Simulation summary

Within r2SCAN, (100) cleavage with Y replacing Mo atoms at the fracture plane in cubic Mo (molybdenum) (space group Im-3m, No. 229) (yttrium sheet concentration 2.52/nm², equivalent to 1 in every 4 primitive planar cells, neutral supercell, split at an interlayer distance of 1.58 Å) (remark: this method missed its lab check; r2SCAN probably overstates the clean faces' magnetism) is found to have a change in the relaxed work of separation per Y atom (its segregation energy from the crystal to the new surface, negative if it embrittles) of -3.45 eV and a relative change in the relaxed work of separation (from the pure crystal's) of -20.5 %.